Simulation summary

tetragonal BaCa4Cd (space group P4/mmm) | HSEsol | theoretical electronic band gap: 0.00 eV
orthorhombic HfF4 (space group Fdd2) | DFT-r2SCAN | theoretical min. direct gap: 7.574 eV
cubic Cs2CoCl6 (space group Fm-3m) | DFT-r2SCAN | total magnetic moment per atom: 0.11 μ_B/atom
SrPdCuGe2 (space group I-4m2), at 4 GPa | PET-OMAD-S (machine-learned potential) | lowest Γ-point phonon frequency excluding acoustic modes (imaginary reported as negative): 63.77 1/cm